HfZrO4 in Pc, Sr on Hf's site next to Sr on Hf's site, polar orthorhombic phase, Hf and Zr in alternate (001) planes, charge -1, spin 1/2, about C1 symmetry, nucleus: Hf with 7 O at 2.04 to 2.28 Å, 3.11 Å from the atom with the most spin
functional: PBEsol on HSE06 geometries
remark: this charge is never the stable one
N↑ − N↓ in the atom's Voronoi cell: -0.004 electrons

Ti3 cluster adsorbed on the clean (-111) surface of monoclinic HfO2, lowest-energy 3D or upright configuration
functional: r²SCAN+rVV10
shortest intracluster Ti–Ti distance: 2.57 Å
shortest distance to a surface O atom: 1.94 Å
net Bader charge of the cluster: 1.00 e
sum of the Hirshfeld spin moments of the cluster atoms: 2.4 Bohr magnetons
E_adh (vs. isolated cluster at its as-adsorbed geometry, positive if bound): 5.65 eV

slab model of the orthorhombic Pca21 ZrO2 (001) surface (free-standing, 6 cation layers), polar axis c, 1×2 cell, with 2 × (OH⁻ added on the positive face and H⁺ added on the negative face), doped with 1 Y for Zr and 1 interstitial H per 53 Å² cell, dopants in the middle layers
functional: r²SCAN+rVV10
remark: not checked against measurements; sensitive to the arrangement of H; its sign can depend on which middle layer the dopants took
change in E_vac(positive polar face) − E_vac(negative polar face) due to doping: -0.08 eV

amorphous indium gallium zinc oxide with an atomic ratio of In:Ga:Zn = 2:1:1, O atom (bonded to 1 In and 2 Ga; 3.47 Å from the defect) at an O vacancy with one H 3.7 Å away (charge -1; as H on metal; the missing O was bonded to 1 In, 1 Ga and 1 Zn; the metals nearest to the vacant site are In at 2.2 Å, In at 2.6 Å, Ga at 3.3 Å, Zn at 3.6 Å and Ga at 3.8 Å)
functional: HSE06 on r²SCAN geometries
remark: such values missed their lab check; a learned potential made the glass; it may ionize in a larger cell; metals trap two of the electrons, and in HSE06 such forms are almost never as stable as charge +1; includes a lasting rearrangement of the glass
¹⁷O quadrupolar coupling constant C_Q: 6.20 MHz

amorphous In-Ga-Zn oxide (In:Ga:Zn = 2:3:1), Zn atom (bonded to 4 O at 1.88 to 2.31 Å), defect-free, quenched sample 5
functional: r²SCAN
remark: such values missed their lab check; a learned potential made the glass
⁶⁷Zn NMR quadrupolar coupling parameter C_Q: 37.4 MHz
η_Q: 0.61

Si(111) covered with hydrogen except at the reacting site, band of the bend of SiH bonded to three Si (2 modes per cell) at the reacting site after the step BH3(g) → BH2* + H* (at two neighbouring top atoms (bare Si and bare Si)), slab model with a cell area of 1.2 nm²
functional: r²SCAN+rVV10
remark: not checked against measurements; the product may have lower forms
IR band intensity per simulation cell (electric field along the surface normal): 0.0 km/mol

ruthenium in P63/mmc, I adatom on the (0001) surface, unreconstructed vicinal (01-19) surface with alternating A and B steps, mean terrace width 10.5 Å, I at the close-packed B step (triangular microfacet), bound to 2 step-edge, 2 terrace and 1 step-foot Ru atoms, one I per 8.1 Å of step length
functional: GGA-PBEsol
height h above the ideal (unrelaxed) step edge: 0.20 Å
in-plane offset Δx from the unrelaxed step edge in the step-down direction: 2.34 Å
closest I-Ru contact: 2.83 Å

monoclinic zirconium dioxide in P21/c, nearest-neighbor Hf_Zr–N_O pair, charge -1, on the O site with 4 Zr at 2.15 to 2.27 Å, atom: O with 2 Zr at 2.05 to 2.14 Å and 1 Hf at 2.11 Å, 2.1 Å from the defect
functional: HSE06 ΔSCF on r²SCAN geometries
remark: such values missed their lab check
O 1s XPS chemical shift vs. the equivalent site in the defect-free crystal: -0.31 eV
ΔE_B(O 1s) relative to the perfect-crystal O site average: -0.56 eV

AlGa7As8 in F-43m, Nb_Ga, ordered alloy, substitution at a 4a site surrounded by 4 arsenic atoms on average 2.46 Å away, grown to best favour this substitution, with niobium and gallium chemical potentials of -1.35 and -0.67 eV referenced to the pure elements
functional: r²SCAN with HSE06 band edges
remark: not checked against measurements
energy of formation for net charge +2 with the electron chemical potential at the VBM: 1.99 eV
energy of formation for net charge +1 with the electron chemical potential at the VBM: 2.00 eV
energy of formation for net charge 0 with the electron chemical potential at the VBM: 2.35 eV
energy of formation for net charge -2 with the electron chemical potential at the VBM: 6.31 eV
defect formation energy E^f for a mid-gap Fermi level: 2.35 eV

beta-gallium(III) oxide in C2/m, Sr_Ga, charge +2, spin 3/2, on the Ga site with 6 O at a mean 2.00 Å, about Cs symmetry, nucleus: O with 2 Ga at 1.87 Å and 1 Sr at 2.34 Å, 3.82 Å from the atom with the most spin
functional: DD-PBE0 on HSE06 geometries
remark: a lower, rearranged state exists; a state with opposed spins is lower; the ground state is unsure
¹⁷O isotropic hyperfine coupling constant: -31.9 MHz
anisotropic ¹⁷O hyperfine coupling constant b (A∥ = a + 2b): -28.5 MHz
N↑ − N↓ in the atom's Voronoi cell: 0.533 electrons

amorphous InGaZnO4 of low density (4.75 g/cm³), O atom (bonded to 2 In, 1 Ga and 1 Zn; 3.21 Å from the defect) at an O vacancy holding one H (charge +1; as H on metal; the missing O was bonded to 2 In and 1 Ga; nearest metals Ga at 1.7 Å, In at 2.2 Å, In at 2.3 Å, Ga at 3.0 Å and Zn at 3.1 Å)
functional: r²SCAN
remark: such values missed their lab check; a learned potential made the glass
¹⁷O quadrupolar coupling constant C_Q: 4.45 MHz
η_Q: 0.17

amorphous InGaO_x (In/Ga = 2/1), In atom (bonded to 5 O; 3.45 Å from the defect) at interstitial H (charge -1; as H on metal; nearest metals In at 1.8 Å, In at 2.0 Å, In at 2.1 Å, Ga at 3.2 Å and In at 3.5 Å)
functional: r²SCAN
remark: such values missed their lab check, which had only other elements; a learned potential made the glass; usually not the lowest form at this charge
¹¹⁵In nuclear quadrupole coupling constant (C_Q): -350 MHz
η_Q: 0.37

B1-MgO/B1-ZnO (111) superlattice, period: 2 + 1 cation planes, stress: zero, space group: P-3m1
functional: r²SCAN+rVV10
remark: not checked against measurements
O contribution to the valence band maximum: 0.80
Zn contribution to the valence band maximum: 0.19
proportion of the conduction band edge derived from oxygen states: 0.47
proportion of the conduction band edge derived from zinc states: 0.35
proportion of the conduction band edge derived from magnesium states: 0.18

pair of neutral Tc and Re atoms in vacuum, zero of energy at infinitely separated atoms, lowest electronic state obtained
functional: scalar-relativistic PBE0
remark: not checked against measurements
energy relative to the separated atoms at R = 0.35 Å: 10731.3 eV
energy relative to the separated atoms at R = 0.4 Å: 7347.9 eV
energy relative to the separated atoms at R = 0.45 Å: 5116.8 eV
energy relative to the separated atoms at R = 0.5 Å: 3603.9 eV
energy relative to the separated atoms at R = 0.6 Å: 1923.0 eV
energy relative to the separated atoms at R = 0.7 Å: 1098.1 eV

amorphous GaZnO_x (Ga/Zn = 1/1), Zn atom (bonded to 3 O and 1 H; to 4 O without the defect; 1.84 Å from the defect) at an O vacancy holding one H (charge -1; as H on metal; the missing O was bonded to 2 Ga and 2 Zn; nearest metals Ga at 1.7 Å, Zn at 2.1 Å, Ga at 2.3 Å, Zn at 2.4 Å and Zn at 2.8 Å)
functional: HSE06 on r²SCAN geometries
remark: such values missed their lab check; a learned potential made the glass; it may ionize in a larger cell; metals trap two of the electrons
⁶⁷Zn NMR quadrupolar coupling parameter C_Q: 27.5 MHz

coherent periodic TiO2/SnO2 multilayer in the anatase structure with (100)-oriented layers, 2 and 1 cation planes in turn, stress-free, space group Imma
functional: r²SCAN+rVV10
remark: not checked against measurements
computed energy band gap: 2.93 eV